DFT results

compound  space group  system  functional  remark  result
ordered In0.8Al0.2P0.6As0.4  R3m  -  DFT-r2SCAN  -  mean atomic volume 25.7 Å³/atom
Cd2Zn3S4Te  R3m  -  DFT-r2SCAN  -  volumetric mass density 4.797 g/cm³; average nearest-neighbour interatomic distance 2.415 angstrom; unit-cell edge length a 4.015 angstrom; unit-cell parameter c 50.34 angstrom; d_avg (Cd site to first-shell neighbours) 2.607 angstrom
AuIn2Pd  P4/mmm  at 5 GPa  DFT-PBEsol  -  lowest zone-center optical phonon frequency (negative if imaginary) 68.50 cm-1
Pt2SiGe3  P3m1  -  DFT (LDA)  -  mean atomic volume 20.8 Å³/atom
HfNbRuZn  I4/mmm  -  BEEF-vdW  -  mean atomic volume 17.0 Å³/atom
GaIn2S6Sc  Pm  on the lattice of ScGaBi2S6  DFT-PBEsol  -  lowest zone-center optical phonon frequency (negative if imaginary) 29.59 cm-1; ⟨ε∞⟩ 6.458; direction-averaged n(0) 2.541
Mg2N2Ni  C2/m  +1.5% biaxial strain in the (001) plane  PET-MAD-S 1.6 (machine-learned potential)  -  strain energy 4.078 meV atom⁻¹; average in-plane stress (σxx + σyy)/2 (tensile > 0) 3.587 GPa
AuClRb2  Cmcm  -  DFT-PBEsol  -  calculated energy band gap 0.22 eV
Ca2CuGa  Fm-3m  -  PBEsol+D3  without LO-TO splitting  top zone-centre optical mode 209 cm-1
AlCdCrF6  P312  -  DFT-r2SCAN  -  lowest zone-center optical phonon frequency (negative if imaginary) -66.60 cm-1
BeO3Zn2  Imm2  -  SCAN+rVV10  -  mean atomic volume 9.8 Å³/atom
AlB3PSb3  R3m  -  DFT-HSE06  -  electronic DOS in a window of about ±0.2 eV centered on the Fermi energy 0.134 states/eV per atom
CdLiNaSnTe4  I-4  -  DFT-HSE06  -  calculated energy band gap 2.12 eV
CaLa2Ru  P4/mmm  -  DFT-r2SCAN  -  mean atomic volume 32.5 Å³/atom
BeKP  P-6m2  -  PET-MAD-S 1.6 (machine-learned potential)  -  elastic tensor component C44 22.72 GPa; Poisson's ratio (Hill) 0.192; longitudinal wave speed cL in a polycrystal 6.909 km s⁻¹; aggregate shear-wave velocity VS 4.266 km s⁻¹; Debye characteristic temperature from elastic data 510.0 K
LaO6Ra2Sb  R-3  -  DFT-r2SCAN  doubtful  total (electronic + ionic) dielectric constant 24.1
HfIn3N4  Pm-3m  -  DFT-PBEsol  -  formation energy per atom -0.19 eV atom⁻¹
ordered ZnS0.75Se0.25  P-4m2  at 16 GPa  DFT-r2SCAN  -  unit-cell edge length a 3.671 angstrom; unit-cell parameter c 10.35 angstrom; volumetric mass density 5.196 g/cm³; average nearest-neighbour interatomic distance 2.235 angstrom; minimum first-shell coordination distance d_min of S 2.223 angstrom; longest S–X distance (X = first-shell neighbor) 2.226 angstrom
AuNb  Cmme  -  DFT-PBEsol  -  K0 185 GPa
CdCs2SSe  Ima2  -  DFT-PBEsol  -  conduction-band effective mass 0.27 m0
Ni2YZn4  I4/mmm  -  DFT-r2SCAN  -  electronic DOS in a window of about ±0.2 eV centered on the Fermi energy 0.464 states/eV per atom
ordered BiSI0.25Cl0.75  P3m1  -  vdW-DF3-opt2  doubtful: it includes the strain energy of another functional's geometry  formation energy per atom -0.74 eV atom⁻¹
MoIn2SbO8  Cmmm  -  M06-SX  not the ground state  magnetization M 0.08 μB/atom
NbRh2  Cmmm  -  DFT (LDA)  -  calculated energy band gap 0.00 eV